Computed values

According to harmonic transition-state theory on r2SCAN+rVV10//rev-vdW-DF2, the reaction Mo(cyclo[CCHCHCHCH])(Cp)* → Mo(Cp)* + cyclo[CCHCHCHCH]* on Mo(321) (remark: the same calculation in rev-vdW-DF2 missed its lab check on barriers; an adsorbate's ring lies on the surface, and has nearly left its metal) has a log10(k_f/s⁻¹) at 200 °C of 9.0, a log10(k_f/s⁻¹) at 300 °C of 9.7 and a log10(k_f/s⁻¹) at 400 °C of 10.2.

According to harmonic transition-state theory on optB88-vdW//rev-vdW-DF2, the reaction HfCpNCl* → HfNCl* + (Cp)* on Hf/N-terminated HfN(100) (remark: the same calculation in rev-vdW-DF2 missed its lab check on barriers; the saddle has no imaginary mode on a rigid slab; close to its periodic image, so may depend on the cell's size; the barrier may be too low, as DFT didn't follow the whole path; DFT didn't follow the whole path) has a log10(k_f/s⁻¹) at 200 °C of -1.0, a log10(k_f/s⁻¹) at 300 °C of 1.5, a log10(k_f/s⁻¹) at 400 °C of 3.2 and a log10 of the reverse rate constant in s⁻¹ at 300 °C, per site at unit coverages of 3.8.

According to harmonic transition-state theory on rev-vdW-DF2, the reaction HI* → H* + I* on Ru(0001) precovered with 1.9 (MeCp) per nm² (1.59 nm² cell) (remark: this method missed its lab check on clean surfaces' barriers) has a log10(k_f/s⁻¹) at 200 °C of 10.7, a log10(k_f/s⁻¹) at 300 °C of 11.1, a log10(k_f/s⁻¹) at 400 °C of 11.3 and a log10 of the reverse rate constant in s⁻¹ at 300 °C, per site at unit coverages of -9.3.

At the harmonic transition-state theory on RPBE//rev-vdW-DF2 level, the reaction HCOOH* → HCO* + OH* on Ir(111) precovered with 1.9 hfac per nm² (1.61 nm² cell, hfac: hexafluoroacetylacetonate) (remark: the reactant is unbound in this method, so this means little) shows a log10(k_f/s⁻¹) at 200 °C of -0.5, a log10(k_f/s⁻¹) at 300 °C of 1.6 and a log10(k_f/s⁻¹) at 400 °C of 3.1.